First-principles data

compound	space group	system	functional	remark	result
amorphous Ga-Zn oxide (Ga:Zn = 1:2)	-	O atom (neighbours Ga at 1.85 Å (which has 4 O), Zn at 1.97 Å (3 O), Zn at 2.06 Å (3 O), Zn at 2.09 Å (5 O); 2.75 Å from the defect) at an O vacancy (charge 0; the missing O was bonded to 1 Ga and 2 Zn; nearest metals Ga at 1.5 Å, Zn at 1.6 Å, Zn at 2.0 Å, Ga at 3.1 Å and Zn at 3.6 Å)	HSE06 on r2SCAN geometries	such values missed their lab check; a learned potential made the glass; the sign means little, as η is near 1	C_Q(¹⁷O) -2.76 MHz; asymmetry parameter η of the electric field gradient tensor 1
ZnEt2 adsorbed on hydroxylated anatase TiO2(001), with 4.7 terminal OH per nm²	-	coverage 0.78 per nm², intact	rev-vdW-DF2//r2SCAN+rVV10	not checked against measurements; the real surface's reconstruction is left out	ΔE_ads (negative means binding) -0.50 eV
wurtzite ZnO with 8.33% Ca on the cation sublattice	-	(0001)-oriented film at +3% biaxial strain, single Zn44Ca4O48 special quasirandom structure	r2SCAN+rVV10	-	Zn effective coordination number 4.0; average length of bonds to Zn 1.991 Å; Ca effective coordination number 4.3; average length of bonds to Ca 2.242 Å; O effective coordination number 3.9; average length of bonds to O 2.000 Å
gas-phase ion-pair formation e⁻ + ZnCl2(NHMe2) → ZnCl(NHMe2)⁺ + Cl⁻ + e⁻	-	-	ωB97M-V//ωB97X-D3(BJ)	not checked against measurements	thermodynamic threshold energy at 0 K 6.92 eV
amorphous Al2O3 on amorphous In3GaZn2O8	-	Zn atom (bonded to 3 O at 1.86 to 2.05 Å; 2.5 Å from the defect's centre; 1.9 Å into the amorphous In3GaZn2O8 from the interface) at an O vacancy with added F (charge +1; 2.6 Å into the amorphous In3GaZn2O8 from the interface) in a stack	r2SCAN ΔSCF on HSE06 geometries	atoms' shifts narrowly missed their lab check; one small model of the interface	defect-induced shift in the Zn 2p binding energy of the same atom 0.68 eV
Mo	Im-3m	F migration by the interstitial mechanism, under 1 bar each of HF and H2, as if the solution stayed dilute and no compound formed	r2SCAN+rVV10 + harmonic transition-state theory on rescaled r2SCAN geometries and vibrations	not checked against measurements	log₁₀ of the permeability Φ (atoms m⁻¹ s⁻¹) at 100 °C -41.6; log₁₀ of the permeability Φ (atoms m⁻¹ s⁻¹) at 400 °C -15.2; log₁₀ of the permeability Φ (atoms m⁻¹ s⁻¹) at 800 °C -2.9
Al–H bond cleavage in AlH(N(CH3)3)* to form Al(N(CH3)3)* and H* on W(110)	-	-	optB88-vdW//rev-vdW-DF2	this method puts whole depositions too far uphill	reaction energy for separately adsorbed reactants and products -0.15 eV
TiAl3 (titanium trialuminide)	I4/mmm	fluorine interstitial migration	r2SCAN+rVV10 on rescaled r2SCAN geometries	not checked against measurements	Em in the (001) plane (w/o ZPE) 0.16 eV; ZPE-corrected (001) in-plane migration barrier (ZPE from r2SCAN) 0.14 eV
Ga on Ta's site in amorphous Ta4N5	-	mean over sites	r²SCAN	a learned potential made the glass	QTAIM charge of Ga 1.17 e; QTAIM atomic volume of Ga 11.2 Å^3; Ga magnetic moment 0.0 μ_B; distance from Ga to its nearest neighbor 1.92 Å
OH-terminated amorphous HfO2 (6.7 OH nm⁻²)	-	reaction [C5H7O2]* + HfCp(NMe2)3 → NMe2* + [C5H7O2]Hf(C5H5)(NMe2)2* (HfCp(NMe2)3 = (cyclopentadienyl)tris(dimethylamido)hafnium) at a full inhibitor layer of acetylacetone (enol) (bound by Hacac + OH* → C5H7O2* + H2O; 3.3 per nm²), 1.19 nm² supercell, gas pressure 10 Pa	transition-state theory on r2SCAN+rVV10	not checked against measurements; a higher saddle may lie on the way; from a constrained structure, not a true saddle; one patch of a glass that a learned potential made; the product can fall back, so it assumes a further step that takes 1 s; with estimated vibrations	common logarithm of the net per-site reaction rate in s⁻¹ at 150 °C, competition from other reactions ignored -26.1; common logarithm of the net per-site reaction rate in s⁻¹ at 250 °C, competition from other reactions ignored -24.9; common logarithm of the net per-site reaction rate in s⁻¹ at 350 °C, competition from other reactions ignored -24.1
a free-standing (101) film of 7 cation layers cut from polar orthorhombic (Pca21) ZrO2	-	polar axis c, bare	PBEsol on r2SCAN+rVV10 geometries	not checked against measurements	polymorph energy of the bulk from which the slab was cut, measured from the monoclinic (P21/c) bulk 52.3 meV per cation
InGaZnO4 (IGZO)	P2/m	vacancy-tin pair (V_Zn–Sn_In), Ga and Zn ordered in rows, charge 0, spin 1/2, on the In site with 6 O at a mean 2.19 Å, about C1 symmetry, nucleus: O with 2 Ga at 1.87 to 2.17 Å and 2 Zn at 2.00 to 2.02 Å, 2.53 Å from the atom with the most spin	HSE	this charge is never the stable one	smallest-magnitude principal value of the ¹⁷O hyperfine tensor 1.20 MHz; intermediate-magnitude principal value of the ¹⁷O hyperfine tensor 1.40 MHz; ¹⁷O principal hyperfine coupling constant (largest in magnitude) -40.4 MHz; core correction A1c to the ¹⁷O Fermi-contact hyperfine coupling 11.5 MHz
gas-phase ion-pair formation e⁻ + MoO2Cl(NEt2) → MoO2(NEt2)⁺ + Cl⁻ + e⁻	-	-	B2GP-PLYP-D3(BJ)//ωB97X-D3(BJ)	not checked against measurements	thermodynamic threshold energy at 0 K 8.50 eV
4H-silicon carbide	-	hydrogen-magnesium pair (H_i–Mg_Si), 4H polytype, charge -1, Cs symmetry, local vibrational mode: the 3rd highest of 3, a bend or wag of H across its bond to C, in a phonon gap	r²SCAN	-	kinetic energy distribution (KED) fraction for the H atom in the defect 0.43; fractional contribution to the mode kinetic energy from a C atom in the neighbourhood of the defect 0.07; angle between the c axis and the displacement of the defect H atom 90 degrees
2H-tungsten diselenide	-	ruthenium interstitial defect (Ru_i), chemical potentials referenced to the elemental phases	HSE	a lower state may be missing; a hybrid suits this metal reservoir poorly; not checked against measurements	formation energy (charge -2, Fermi level at VBM) 5.88 eV
gaseous CoOCl	-	name: chlorooxocobalt	r2SCAN-D4//ωB97X-D3(BJ)	not checked against measurements	electron affinity (vertical) 2.60 eV; adiabatic electron affinity Eea 2.62 eV; vertical detachment energy of the anion 2.71 eV